The 36 Zn atoms in amorphous ternary oxide containing gallium and zinc in a mole ratio of 1 to 1 (defect-free quenched configuration #8) was studied in DFT-r2SCAN (remark: not checked against measurements; a learned potential made the glass), where its width (standard deviation) of the distribution of initial-state 1s shifts over zinc atoms equals 0.28 eV, its lowest initial-state Zn 1s core-level shift (CLS) with respect to the mean binding energy equals -0.85 eV and its highest initial-state Zn 1s core-level shift (CLS) with respect to the atoms' mean binding energy equals 0.45 eV.